Calculated properties

- fluorinated (10-10)-oriented wurtzite ZnO, fluorine areal density 11.9×10¹⁴ cm⁻², reaction Zn* + 2 F* + 2 H2(g) → Zn vacancy + ZnH2(g) + 2 HF(g) at a top Zn atom (originally bonded to 4 F and 1 O), 1.34 nm² slab cell: ωB97M-V//r2SCAN+rVV10 (remark: r2SCAN+rVV10 missed its lab check on which materials etch; the surface is metastable, as it has a lower form) ΔE_overall per atom removed 3.53 eV
- acetone adsorbed on amorphous SiO2 with 4.1 OH per nm², molecular adsorption, coverage 0.69 nm⁻²: r2SCAN+rVV10 (remark: this method missed its lab check; one small patch, and a learned potential made the glass; the surface is metastable, as it has a lower form; at best metastable, as a reacted form is lower in r2SCAN+rVV10) adsorption energy E_ads (negative = exothermic) -1.17 eV
- rhombohedral GaInO4Zn (space group R3m), La substitutional on Ga (La_Ga), modeled as ordered, uncharged defects at 1E20/cm³: r2SCAN + T-matrix and Boltzmann transport (remark: this method missed its lab check; the real, disordered material conducts heat much less well) mean defect scattering rate of 0.5 THz phonons 0.024 ns⁻¹, mean defect scattering rate of 1 THz phonons 0.58 ns⁻¹, mean defect scattering rate of 1.5 THz phonons 8.4 ns⁻¹, mean defect scattering rate of 2 THz phonons 200 ns⁻¹, mean defect scattering rate of 3 THz phonons 60 ns⁻¹, mean defect scattering rate of 4 THz phonons 43 ns⁻¹
- TiN(111), with a full layer of O in the places of the next N, and H on one O in three, reaction [C5H13O2Si]* + Ru(tmm)(CO)3 → [C5H13O2Si]Ru(tmm)(CO)2* + CO (Ru(tmm)(CO)3 = tricarbonyl(trimethylenemethane)ruthenium) at a full inhibitor layer of trimethoxy(propyl)silane (bound by Si(nPr)(OMe)3 + H* → SiC5H13O2* + CH4O; 1.8 per nm²), 1.62 nm² cell, gas at 10 Pa: transition-state theory on rev-vdW-DF2//r2SCAN+rVV10 (remark: not checked against measurements; with estimated vibrations) Arrhenius activation energy of the reaction from the adsorbed state at 250 °C 2.05 eV, log10 of the surface reaction rate constant relative to the adsorbed state, k in s⁻¹, T = 250 °C -6.5, log10 of the back-reaction rate constant in s⁻¹ at 250 °C 9.5, EA (Arrhenius) for volatile product desorption at 250 °C 0.13 eV, log10 of the rate coefficient for desorption of the gaseous product in s⁻¹ at 250 °C 12.5, decadic logarithm of the reaction probability per incident molecule at 250 °C -20.3
- Si, interstitial Ta atom (Ta_i), charge +2, spin 3/2, about Td symmetry, nucleus: Si with 4 Si at 2.35 to 2.36 Å, 5.96 Å from the atom with the most spin, mean of 12 alike: HSE (remark: sensitive to the k-mesh; the isotropic part lacks core polarization) isotropic hyperfine interaction with the ²⁹Si nucleus -2.17 MHz, anisotropic ²⁹Si hyperfine constant b (A∥ = a + 2b) -0.32 MHz
- reaction of adsorbed CoCl2 with adsorbed Si(CH3)3 to form adsorbed CoCl and SiCl(CH3)3 on Co(0001): harmonic transition-state theory on rev-vdW-DF2 (remark: this method missed its lab check on barriers; the saddle is only one stage's, and another may be higher; DFT didn't follow the whole path) log₁₀(k1/s⁻¹), forward step, per site with θ = 1 for each adsorbed reactant, T = 200 °C -3.8, log₁₀(k1/s⁻¹), forward step, per site with θ = 1 for each adsorbed reactant, T = 300 °C -1.0, log₁₀(k1/s⁻¹), forward step, per site with θ = 1 for each adsorbed reactant, T = 400 °C 0.9, log10 of the site-normalized backward rate constant in s⁻¹ at unit coverages, 300 °C 6.0
- a-Si3N4 slab terminated by NH2 (4.3 nm⁻²) and NH (4.3 nm⁻²), (benzene)(1,3-cyclohexadiene)ruthenium adsorbed on a full inhibitor layer of acetylacetone (enol) (bound by Hacac + NH2* → C5H7O2* + NH3; 3.4 per nm²), in-plane cell area 1.16 nm²: transition-state theory on rev-vdW-DF2//r2SCAN+rVV10 (remark: not checked against measurements; one patch of a glass that a learned potential made; the slab has a lower form; with estimated vibrations) lg(k_des/s⁻¹), molecular desorption, T = 150 °C 12.8
- Ge-doped t-Hf0.5Zr0.5O2 (P42/nmc, 9.38% Ge on cation sites), fully relaxed, single Zr15Hf14Ge3O64 SQS: r2SCAN+rVV10 (remark: the tetragonal cell is distorted, and is tetragonal only on average) average Z*_Born(Ge) 3.96 e, average Z*_Born(Hf) 5.28 e, average Z*_Born(Zr) 5.36 e, average Z*_Born(O) -2.60 e
- bare monoclinic HfO2(-111), recoil ejection of O from the surface, kick along the outward normal to the O atom, which has 2 O-Hf bonds to the surface and is outermost, 1.31 nm² cell at 0 K, one trajectory after a recoil of 10.97 eV: r2SCAN molecular dynamics force pulling the O atom back toward the surface at 56.59 fs 0.49 eV/Å, force pulling the O atom back toward the surface at 69.07 fs 0.28 eV/Å
- an O vacancy with added H near the interface of amorphous HfO2 on amorphous InGaZn4O7, 5.4 Å into the amorphous HfO2 from interface 1: HSE (remark: one site in one model; one charge is only metastable; the passivant doesn't stay bonded at the defect; the defect moves or rebonds away from this site; this method missed its lab check) (+3/+1) charge transition level above the VBM of amorphous InGaZn4O7 3.86 eV
- P63mc 4H-SiC with 2.78% In occupancy of the C sublattice (1.3×10²¹ cm⁻³), ordered neutral h-site dopants, 4 Si neighbors, undoped-host lattice (r2SCAN), site sym. 3m, w/o SOC: HSE06 on r2SCAN geometries (remark: not checked against measurements) calculated band gap of the pristine host 3.137 eV
- *SiHI → *SiI + *H over Mo(321): harmonic transition-state theory on rev-vdW-DF2 (remark: this method missed its lab check on barriers) log10 of the forward rate constant in s⁻¹ at 200 °C 13.0, log10 of the forward rate constant in s⁻¹ at 300 °C 13.1, log10 of the forward rate constant in s⁻¹ at 400 °C 13.1, log10 of the site-normalized backward rate constant in s⁻¹ at unit coverages, 300 °C 9.2
- pseudomorphic Pd on Cu(110), 3 monolayers: r2SCAN+rVV10 work function Φ 4.99 eV, d_min between first-ML atoms and substrate Cu 2.58 Å, net atomic charge from Bader analysis, per first-layer atom -0.16 e, size of the outermost atomic layer's Hirshfeld spin moment, per atom 0.00 μB, top-layer d-band center, εd − EF -1.87 eV
- gaseous Zr(NCO)(OMe)3, name: (isocyanato)trimethoxozirconium: ωB97X-D3(BJ) q_Hirshfeld(Zr) 0.90 e, Hirshfeld charge on the isocyanato ligand -0.34 e, net Hirshfeld charge per methoxo group -0.19 e
- isolated TiO2(001) slab of 6 cation planes built from the α-PbO2-like Pbcn phase, indexed with a = 4.5 Å, b = 5.5 Å, c = 4.9 Å, no adsorbates: HSE06 on r2SCAN+rVV10 geometries (remark: not checked against measurements) surface energy σ (mean of both faces) 1.17 J/m2, vacuum-level difference ΔE_vac between the two sides (absolute value) 0.00 eV
- Co native oxide surface model: wurtzite CoO(0001), 5.7 OH/nm², all bridging, MoCl5 adsorbed on a full inhibitor layer of acetylacetone (enol) (bound by Hacac + OH* → C5H7O2* + H2O; 2.8 per nm²), in-plane cell area 1.40 nm²: HSE06-D3(BJ)//r2SCAN+rVV10 (remark: not checked against measurements; a surface atom is drawn up, over an unknown barrier; includes a rearrangement of the surface) energy of molecular adsorption, with negative values meaning bound -3.68 eV
- aqueous-phase ligand exchange [Co(HO2)(H2O)5]²⁺ + HO2⁻ → [Co(H2O2)(O2)(H2O)4]⁺ + H2O, ligand, in any protonation state: peroxide: r2SCAN-D4/SMD//B3LYP-D4 with no outer waters (remark: the same calculation in ωB97M-V/SMD missed its lab check; the method's mean absolute error on like measurements is 8.8 log units; a ligand is largely a radical, so the oxidation state is only formal) log stability constant (log₁₀ K) at 25 °C 21.6
- bare W(110) surface, Ru atom (in C8H8O2Ru; bonded to 6 C, and to 2 W of the surface) of reacted tricarbonyl(1,3-cyclohexadiene)ruthenium (split into C8H8O2Ru (on W) and CO (on W)), coverage 0.88 × 10¹⁴ cm⁻²: PBEsol ΔSCF on r2SCAN+rVV10 geometries (remark: not checked against measurements; other products may be lower; less sure for a transition metal in a compound) core-level Ru 3d5/2 binding-energy shift (relative to Ru bonded to 7 C in gaseous Ru(chd)(CO)3, after adding the adsorbate-free surface's work function) -2.26 eV
- β-Ga2O3 (space group C2/m), vacancy of O, on the O site with 4 Ga neighbours at a mean 2.01 Å, net spin 0 μB at charge +2 and 1 μB at charge +1, in a metastable form at charge +1: r²SCAN (remark: one charge is never the lowest (negative U); such energies were too low in their lab check) vertical photoionisation energy for electron release from charge state +1 0.97 eV
- amorphous InGaZnO4 capped with amorphous Al2O3, O vacancy (charge +2; 0.4 Å into the amorphous Al2O3 from the interface; nearest its centre are O at 1.3 Å, In at 2.1 Å and Al at 2.2 Å) in a stack: PBEsol on HSE06 geometries (remark: atoms' shifts narrowly missed their lab check; one small model of the interface; includes a wider rearrangement of the stack; atoms move off their sites) defect-induced initial-state O 1s core-level shift for one atom 3.1 Å from the defect center 0.15 eV, defect-induced ΔEB(O 1s) (initial state, one atom 3.2 Å from the defect center, lower of 2 distinct values there) 0.01 eV, initial-state ΔBE(O 1s) due to the defect (single atom, higher ΔBE of 2 site types 3.2 Å from defect center) 0.74 eV, defect-induced initial-state O 1s core-level shift for one atom 3.6 Å from the defect center 1.14 eV, defect-induced initial-state Al 2p core-level shift for one atom 3.6 Å from the defect center -0.32 eV
- gas-phase reaction CH2NH → CHNH + H: a collision-limit estimate on ωB97M-V//PBE0-D3(BJ) with Lindemann falloff (remark: not checked against measurements) lg(k_upper / s⁻¹) at 300 °C, 100 Pa of N2 -23.3
- monoclinic B2Ni2Y (space group C2/c), r2SCAN-optimized geometry with lattice parameters b < c < a: LAK + Boltzmann transport with a constant mean free path (remark: the same calculation in r2SCAN missed its lab check; so anisotropic that a polycrystal's value can lie far from the mean) low-field ordinary Hall constant at 295 K, averaged over field directions (positive if hole-like) 0.553 ×10⁻¹⁰ m³/C
- pristine Cu(111), band of the C-H stretch of CH bonded to two C (4 modes per cell) at the reacting site after the step aniline → NHPh* + H* (aniline dissociates at a bond to H), 0.9 nm² per periodic cell: r2SCAN+rVV10 (remark: such values missed their lab check in r2SCAN+rVV10; the product may have lower forms) intensity-weighted band centre (harmonic) 3169 cm^-1, Morse-corrected vibrational frequency 3042 cm^-1, harmonic frequency with H replaced by D 2344 cm^-1
- amorphous InGaZnO_x (In/Ga/Zn molar ratio 1/1/2), O atom (bonded to 2 In and 2 Zn at 1.99 to 2.31 Å), no defects, quench #5: r2SCAN with semicore states (remark: such values missed their lab check; a learned potential made the glass) C_Q (e²qQ/h) of ¹⁷O 1.34 MHz
- SO2 adsorbed on Ru(0001), with a quarter layer of O in hcp hollows (2×2), coverage 0.99 per nm², intact: r2SCAN+rVV10 adsorption-induced deformation energy of the surface 0.25 eV, adsorbate distortion energy 0.30 eV, adsorbate-surface interaction energy E_int at the adsorbed geometry -2.64 eV, nonlocal correlation contribution to the adsorption energy (dispersion) -0.35 eV, ΔZPE of adsorption 0.06 eV, highest-frequency harmonic mode of the adsorbate 1242 cm^-1
- amorphous Al2O3 with 7.2 F per nm², ligand transfer F* + SnCl4 → Cl* + SnFCl3, which hands Cl to a top Al atom (originally bonded to 2 O and 2 F), 1.11 nm² cell: r2SCAN+rVV10 (remark: one patch of a glass that a learned potential made; the surface is metastable, as it has a lower form) Cl-Al separation at the saddle point (bond formed in the reaction) 2.24 Å, Sn-F separation at the saddle point (bond formed in the reaction) 2.20 Å, tin-chlorine distance in the transition-state geometry, for the bond that breaks 2.71 Å, fluorine-aluminum distance in the transition-state geometry, for the bond that breaks 1.74 Å, lower bound on the imaginary frequency of the first-order saddle point 53 cm^-1
- N-Si2Ga dangling bond near the polar GaN/Si3N4 interfaces, 1.1 Å into the amorphous Si3N4 from interface 1, the Ga face, (0001), of GaN against Si3N4, total charge 0, reaction: N• + H2 → N-H + H: r2SCAN+rVV10 + transition-state theory with a kT/h prefactor (remark: one path at one site in one model; the released atom ends up bonded, not free; not checked against measurements) log10(k_forward [s⁻¹]), ZPE included, at 125 °C 10.7, log10(k_forward [s⁻¹]), ZPE included, at 400 °C 11.8
- elementary step *SiI4 → *SiI3 + *I on the Si/Ti-terminated (131) facet of TiSi2 (C54 structure, a < b < c): optB88-vdW//rev-vdW-DF2 (remark: the same calculation in rev-vdW-DF2 missed its lab check; it probably has a faster way to split; no saddle, as the path falls straight to the products; a reactant or product has no intact minimum) highest energy on the proposed pathway, relative to the vapor-phase reactant -3.02 eV
- gaseous TeF5, name: tellurium pentafluoride: r2SCAN-D4//ωB97X-D3(BJ) (remark: this method's mean absolute error is over its lab check's limit) EA_ad 5.02 eV
- the gas-phase reaction Ti(OMe)4 + H2 → TiH(OMe)3 + MeOH: transition-state theory on r2SCAN-D4//PBE0-D3(BJ) (remark: not checked against measurements; the saddle lies below the separated products) log10 of the pseudo-first-order rate constant in s⁻¹ at 100 Pa of co-reactant and 200 °C -10.6, log10 of the pseudo-first-order rate constant in s⁻¹ at 100 Pa of co-reactant and 300 °C -8.1, log10 of the pseudo-first-order rate constant in s⁻¹ at 100 Pa of co-reactant and 400 °C -6.2
- SiF2CH3 surface species on a TaSi2(10-12) slab with silicon termination: RPBE//rev-vdW-DF2 (remark: the same calculation in rev-vdW-DF2 missed its lab check) formation energy (gas-phase reference states: CH4, SiH4, HF, H2) -2.06 eV
- gaseous GeH(GeH3)⁺, doublet, cation of: (germyl)hydridogermanium: ωB97X-D3(BJ) centre-to-ligand Ge–H distance 1.552 Å, germanium–germanium distance 2.500 Å, Ge-Ge-H angle (at the central atom) 119 degrees